{"formula": "Li5GeSi", "sg": "R3m", "xc": "r²SCAN", "E_f [eV/atom]": -0.34}
{"formula": "NaBa3N", "sg": "Pm-3m", "xc": "r²SCAN", "E_f [eV/atom]": -0.25}
{"formula": "rhombohedral Li3MgNCl2", "sg": "R3m", "xc": "r²SCAN", "E_f [eV/atom]": -1.40}
{"formula": "tetragonal Ca4TiGe3N8", "sg": "P-4", "xc": "r²SCAN", "E_f [eV/atom]": -0.97}
{"formula": "hexagonal K6PdTe2", "sg": "P-6", "xc": "r2SCAN+rVV10", "E_f [eV/atom]": -0.75}
{"formula": "rhombohedral Sr2NbSbO6", "sg": "R3", "xc": "r²SCAN", "E_f [eV/atom]": -2.69}
{"formula": "cubic YbNiSb", "sg": "F-43m", "xc": "r²SCAN", "E_f [eV/atom]": -0.77}
{"formula": "monoclinic Hg3Te2I2", "sg": "C2", "xc": "r²SCAN", "E_f [eV/atom]": -0.32}
{"formula": "tetragonal MnAsO4", "sg": "I41md", "xc": "r2SCAN+rVV10", "E_f [eV/atom]": -1.65}
{"formula": "LuSbO4", "sg": "I41/a", "xc": "r²SCAN", "E_f [eV/atom]": -2.54}
{"formula": "Y2Ti3MoO12", "sg": "P-1", "xc": "r²SCAN", "E_f [eV/atom]": -3.27}
{"formula": "orthorhombic Ho2CoGe6", "sg": "Amm2", "xc": "r²SCAN", "E_f [eV/atom]": -0.47}
{"formula": "TlPbLaCl6", "sg": "Imm2", "xc": "r2SCAN+rVV10", "E_f [eV/atom]": -1.99}
{"formula": "tetragonal GaAsO4", "sg": "I-42m", "experimental value": "GaAsO4 (P3121): formation enthalpy -240.6 kcal/mol (298 K)", "xc": "r²SCAN", "E_f [eV/atom]": -1.53}
{"formula": "tetragonal CsNa2HSe2", "sg": "I4mm", "xc": "PBE", "E_f [eV/atom]": -0.87}
{"formula": "chalcopyrite-type LiPN2", "xc": "r2SCAN+rVV10", "E_f [eV/atom]": -1.01}
{"formula": "cubic Ba2NiPdH6", "sg": "Fm-3m", "xc": "r²SCAN", "E_f [eV/atom]": -0.48}
{"formula": "LaNiCuGe2", "sg": "I-4m2", "xc": "r2SCAN+rVV10", "E_f [eV/atom]": -0.66}
{"formula": "tetragonal Co3Cu2Be2Ga2", "sg": "I4/mmm", "xc": "r²SCAN", "E_f [eV/atom]": -0.11}
{"formula": "orthorhombic LuScNi3B6", "sg": "Amm2", "xc": "r²SCAN", "E_f [eV/atom]": -0.62}
{"formula": "rhombohedral ZrV2O7", "sg": "R-3m", "xc": "HSE06", "E_f [eV/atom]": -2.81}
{"formula": "tetragonal MnBr2", "sg": "I-42d", "experimental value": "MnBr2 (hexagonal, P-3m1): formation enthalpy -384.9 kJ/mol (298 K)", "xc": "r2SCAN+U+rVV10", "E_f [eV/atom]": -1.17}
{"formula": "trigonal Na7Pd4As", "sg": "P3m1", "case": "NM calculation", "xc": "r²SCAN", "E_f [eV/atom]": -0.20}
{"formula": "tetragonal Ba2CdSi2O7", "sg": "P-421m", "xc": "r²SCAN", "E_f [eV/atom]": -2.92}
{"formula": "cubic LiRhBeGe", "sg": "F-43m", "xc": "r²SCAN", "E_f [eV/atom]": -0.39}
{"formula": "monoclinic TlBaScBr6", "sg": "P21", "xc": "r2SCAN+rVV10", "E_f [eV/atom]": -1.95}
{"formula": "hexagonal SrTaN2", "sg": "P63/mmc", "xc": "r²SCAN", "E_f [eV/atom]": -1.21}
{"formula": "tetragonal CaTcSi", "sg": "P4/nmm", "xc": "r2SCAN+rVV10", "E_f [eV/atom]": -0.42}
{"formula": "HfRh2Pd", "sg": "P4/mmm", "xc": "PBEsol", "E_f [eV/atom]": -0.76}
{"formula": "monoclinic W2O5Cl2", "sg": "C2/m", "xc": "optB86b-vdW", "E_f [eV/atom]": -1.99}
{"formula": "orthorhombic Na3NiGe3", "sg": "Cmcm", "xc": "LDA", "E_f [eV/atom]": -0.17}
{"formula": "monoclinic ThIrB", "sg": "P21/c", "xc": "PBE", "E_f [eV/atom]": -0.65}